DFT results

With DFT (PBEsol), we obtain for BiFe2O6Ti (R3) (-2% biaxial strain in the (11-20) plane) a density of states within about 0.2 eV of the Fermi level of 0.751 states/eV per atom, a largest spin moment on one atom of 3.501 μB, an energy relative to the unstrained cell of 5.647 meV/atom and a mean in-plane stress, positive in tension of -3.926 GPa.
With DFT-LDA, we obtain for AgIn (Pm) (+1.6% biaxial strain in the (001) plane) a density of states within about 0.2 eV of the Fermi level of 0.318 states/eV per atom.